formula	space group	case	method	result	experiment
tetragonal lithium gallium chloride LiGaCl$_{4}$	I-4, tetragonal	at 0.5 GPa	HSE06+BSE	lowest direct exciton binding energy 1.928 eV; energy of the lowest optically active exciton 4.772 eV; refractive index at λ = 589 nm from the Bethe–Salpeter equation 1.777	-
rhombohedral Sc$_{2}$Al$_{3}$BN$_{6}$	R3, rhombohedral	(0001) biaxial strain, ε$_{∥}$ = +3%, ε$_{⊥}$ = 0	HSE06+BSE	lowest direct exciton binding energy 0.642 eV; energy of the lowest optically active exciton 3.937 eV; refractive index at λ = 589 nm from the Bethe–Salpeter equation 2.531	-
Ag2AlCl6Na	R3	(10-10)-plane biaxial strain: +2.4%	HSE06+BSE	lowest direct exciton binding energy 0.809 eV; refractive index at λ = 589 nm from the Bethe–Salpeter equation 1.899	-
rock-salt SrO	-	under biaxial strain of +2% in the (110) plane	HSE06+BSE	lowest direct exciton binding energy 0.436 eV; energy of the lowest optically active exciton 4.412 eV; refractive index at λ = 589 nm from the Bethe–Salpeter equation 2.073	unstrained SrO (Fm-3m): refractive index = 1.87 (average index)